Simulation summary

At the G0W0@r2SCAN level, Zr3Cu4Si2 [P-62m] (start: r²SCAN) shows a Fermi-level renormalisation factor Z from single-shot GW on r²SCAN of 0.71, a reduction in band dispersion at EF by G₀W₀ corrections to r²SCAN of 2 % and an occupied bandwidth from G₀W₀ on top of r²SCAN of 7.19 eV.

At the G0W0@r2SCAN level, NaSn4Se8 [P-3m1, no. 164] (start: r²SCAN) shows a Fermi-level renormalisation factor Z from single-shot GW on r²SCAN of 0.643, a reduction in band dispersion at EF by G₀W₀ corrections to r²SCAN of -2 % and an occupied bandwidth from G₀W₀ on top of r²SCAN of 0.51 eV.

According to G0W0@r2SCAN, Li2SrBi2 [P4/nmm, no. 129] (start: r²SCAN) has a Fermi-level renormalisation factor Z from single-shot GW on r²SCAN of 0.75, a reduction in band dispersion at EF by G₀W₀ corrections to r²SCAN of -9 % and an occupied bandwidth from G₀W₀ on top of r²SCAN of 4.68 eV.

According to G0W0@r2SCAN, KHf3Te6 [C2/m, no. 12] (start: r²SCAN) has a Fermi-level renormalisation factor Z from single-shot GW on r²SCAN of 0.647, a reduction in band dispersion at EF by G₀W₀ corrections to r²SCAN of -10 % and an occupied bandwidth from G₀W₀ on top of r²SCAN of 5.83 eV.

According to G0W0@r2SCAN, Tl2Sb3Te6 [R-3m, no. 166] (start: r²SCAN) has a Fermi-level renormalisation factor Z from single-shot GW on r²SCAN of 0.726, a reduction in band dispersion at EF by G₀W₀ corrections to r²SCAN of -1 % and an occupied bandwidth from G₀W₀ on top of r²SCAN of 6.05 eV.

At the G0W0@r2SCAN level, CsSn6Te8 [C2/m, no. 12] (start: r²SCAN) shows a Fermi-level renormalisation factor Z from single-shot GW on r²SCAN of 0.705, a reduction in band dispersion at EF by G₀W₀ corrections to r²SCAN of -1 % and an occupied bandwidth from G₀W₀ on top of r²SCAN of 7.99 eV.